Calculated properties

crystal & space group & case & theory & calculated E$_{gap}$ [eV] & lab value \\
\hline
Fe7Co2 & P-3m1 & (10-10) surface, 6.9 Å film & r²SCAN & 0.00 & - \\
CoCu$_{2}$Al$_{2}$ & I4/mmm, #139 & - & LDA & 0.00 & - \\
MgTe (magnesium telluride) & P4$_{2}$/mnm, #136 & (100) surface, d$_{slab}$ = 7.8 Å & r²SCAN & 3.26 & bulk MgTe (zincblende, F-43m): band gap 3.4 eV (direct, low temperature) \\
HfNb$_{2}$C$_{3}$(10$\bar{1}$0) surface & P$\bar{3}$m1, #164 & d$_{slab}$ = 11.0 Å & HSE06 & 0.00 & - \\
Zn$_{2}$InSiAs$_{4}$ & Fmm2, #42 & - & GGA-PBEsol & 0.00 & - \\
KRhSe2 & P-3m1 & - & HSEsol & 1.77 & - \\
Ti$_{2}$NbCN$_{2}$(100) surface & I4mm, #107 & d$_{slab}$ = 9.1 Å & BLYP & 0.00 & - \\
OsGa2 & Fddd & (001) surface, 4.3 Å film & HISS & 0.00 & - \\
Ag$_{2}$Al$_{3}$ & R$\bar{3}$m, #166 & - & HSE06 & 0.00 & - \\
Cd$_{3}$SnSe$_{4}$(100) surface & I$\bar{4}$2m, #121 & d$_{slab}$ = 6.2 Å & AM05 & 0.87 & - \\
LaZrAs & P4/nmm & (001) surface, 8.2 Å film & HSE06 & 0.00 & - \\
BeHgS$_{2}$(11$\bar{2}$0) surface & R3m, #160 & d$_{slab}$ = 9.3 Å & HSE12 & 2.77 & - \\
SnPS$_{3}$ & R$\bar{3}$, #148 & nanosheet, thickness of 2 layers & r2SCAN+rVV10 & 1.81 & - \\
Ta$_{9}$Nb$_{2}$(001) surface & C2/m, #12 & d$_{slab}$ = 10.9 Å & HSE06 & 0.00 & - \\
ZrSnSe4 & P2/m & sheet, 2 layers & rev-vdW-DF2 & 0.00 & - \\
Nb$_{2}$CSe$_{2}$ & R$\bar{3}$m, #166 & nanosheet, thickness of 3 layers & HSE12s & 0.00 & - \\
W$_{8}$Mo(110) surface & I4/mmm, #139 & d$_{slab}$ = 20.0 Å & HSE06 & 0.00 & - \\
KTlCl4 & I41/a & (001) surface, 7.5 Å film & HSE12s & 4.33 & - \\
Ca$_{2}$LaAg$_{2}$Ge$_{2}$ & R$\bar{3}$m, #166 & - & vdW-DF3-opt2 & 0.00 & - \\
TaNbSn(110) surface & I4mm, #107 & d$_{slab}$ = 12.4 Å & HSEsol & 0.00 & - \\
MgTiIrAl & F-43m & (110) surface, 8.8 Å film & r²SCAN & 0.00 & - \\
MoRu6Al5 & Immm & (001) surface, 6.3 Å film & HSE06 & 0.00 & - \\
Bi$_{2}$InS$_{4}$I(010) surface & C2/m, #12 & d$_{slab}$ = 7.9 Å & HISS+SOC & 2.67 & - \\
MgHg$_{2}$SeTe$_{2}$(010) surface & Cm, #8 & d$_{slab}$ = 9.0 Å & MS0 & 1.37 & - \\
Ag$_{2}$GaS$_{3}$(010) surface & Cc, #9 & d$_{slab}$ = 6.0 Å & GGA-PBEsol & 0.00 & - \\
Rh3Pt & P4/mmm & - & LDA & 0.00 & - \\
Sc$_{5}$Ru$_{4}$Rh(110) surface & P4/mmm, #123 & d$_{slab}$ = 4.5 Å & HSE06 & 0.00 & - \\
CaLa4N4 & I4/m & (001) surface, 5.3 Å film & r²SCAN & 0.00 & - \\
Mg2CdZn2Se5 & I-4m2 & - & HSE06 & 2.41 & - \\
Nb$_{2}$Rh$_{5}$Pt$_{5}$(100) surface & C2/m, #12 & d$_{slab}$ = 5.2 Å & GGA-PBEsol & 0.00 & - \\
Sr$_{3}$Ca$_{3}$Sn$_{2}$Si & P$\bar{6}$2c, #190 & - & CAM-B3LYP & 3.27 & - \\
Ir$_{5}$InGa$_{4}$(101) surface & P4/mmm, #123 & d$_{slab}$ = 11.8 Å & BEEF-vdW & 0.00 & - \\